Computed values

- ordered ZnSe<sub>0.5</sub>Te<sub>0.5</sub> [P3m1, trigonal]: HSE06@PBE calculated electronic band gap 1.21 eV; vs measured: ZnSe0.5Te0.5 (alloy, F-43m): band gap 2.3 eV